Computed values

r²SCAN gives scheelite-type BaWO4 (temperature: 1000, phases: crystal) a volume of the crystal at 1000 K, by ab initio dynamics of 17.62 Å³ per atom. a thermal average over PBEsol's bands (fitted to HSE06's, with spin-orbit coupling) gives CaIr2P2 (space group P3_221, #154) an electrons' conductivity mass on HSE06's bands of 0.914 mₑ and a holes' conductivity mass on HSE06's bands of 1.021 mₑ. HSE06 gives Rb2InAlF6 (space group Fm-3m, #225) a computed least direct gap of 5.38 eV, a density of 4.00 g/cm³ and an energy above competing phases of 61 meV/atom. r²SCAN gives ScHf5N6 (space group C2/m, #12) an energy of formation of -2.0 eV per atom. r2SCAN+U gives triclinic FeVO4 (space group P-1) a shear modulus of 43 GPa and a Young's modulus of 113 GPa. HSE06 gives Sm3GaO6 (space group Cmc2_1, #36) (remark: 4f levels left out) a computed least direct gap of 5.50 eV. HSE06 predicts that Ag2BeSiTe4 (space group I-4, #82) has a volume of 28 Å³ per atom. Boltzmann equation in r2SCAN, with Cd's mass set to 40.1 gives spinel CdIn2O4 (space group Fd-3m, #227) (temperature: 300, mass of: Cd, mass: 40.1) a mean lattice thermal conductivity at 300 K by the Boltzmann equation in r2SCAN, with one element's mass changed of 18.89 W/(m K), a lattice thermal conductivity in its best direction at 300 K by the Boltzmann equation in r2SCAN, with one element's mass changed of 18.89 W/(m K), a lattice thermal conductivity in its worst direction at 300 K by the Boltzmann equation in r2SCAN, with one element's mass changed of 18.89 W/(m K), a ratio of the best direction's lattice thermal conductivity to the worst's at 300 K by the Boltzmann equation in r2SCAN, with one element's mass changed of 1.00, a mean lattice thermal conductivity with one isotope of each element at 300 K by the Boltzmann equation in r2SCAN, with one element's mass changed of 18.94 W/(m K) and a mean width of the phonons, as a share of their frequency, at 300 K by the Boltzmann equation in r2SCAN, with one element's mass changed of 1.38 %.